First-principles data

LAK on r2SCAN geometries gives Zn2SnO4 (P4122) with 12.5% of the Zn sites occupied by Ti (3.1×10²¹ cm⁻³) (neutral dopant in a periodic supercell, site coordinated by 6 O, undoped r2SCAN lattice parameters, without SOC) (remark: not checked against measurements; the band is ill-defined, so it's taken as rigid; the Fermi level is uncertain; dopant states pin the Fermi level, so the carrier count is an estimate) a Fermi level relative to the conduction band minimum of 1.761 eV. r2SCAN+rVV10 gives a shorted capacitor of polar (Pca21) ZrO2 (111) between Ru(0001) electrodes (8 cation planes thick, hcp Ru strained to fit the film, abrupt single-domain model, polarization counted from cubic fluorite, at the interface that the polarization points away from) (remark: not checked against measurements) a d(outermost film cations–first electrode plane) of 2.89 Å, a buckling of the interfacial electrode plane of 0.16 Å, an areal Bader charge density of the nearer half of the electrode of 1.38 e/nm², a mean Bader charge on the outermost oxygen atoms of the film of -1.25 e and a maximum protrusion of film oxygen beyond the film's outermost cations of 0.98 Å. DFT-PBEsol gives the Ni_Al substitutional defect at the coincidence interface between RhAl(110) and O-terminated SiO2(0001) (α-quartz) (interfacial solute density of one atom per 1.25 nm², 10:6 surface cells in coincidence at 0°, SiO2 side strained by 0.9% and -1.1%) (remark: the same calculation in r2SCAN missed its lab check; an idealized interface, with no sites tried inside the SiO2; the partner has distorted; the conductor would break within itself first; the fracture surfaces are metastable; the bare oxygen-rich face may have a lower form) a Rice-Wang change in work of separation per solute atom, solute on the RhAl fracture surface (negative if embrittling) of -1.07 eV. DFT-r2SCAN predicts that lutetium substituting for hafnium adjacent to sulfur substituting for oxygen in monoclinic HfO2 (No. 14) (charge +3, at a 3-fold site of O, C1 symmetry, local vibrational mode: the 2nd highest of 2, mainly a stretch of O-S) (remark: its lab check passed, but had no case like this; may lie within the host's longitudinal optical band) has a vibrational isotope shift Δν in the harmonic approximation with the defect's S changed from ³²S to ³⁴S of -7.0 cm⁻¹.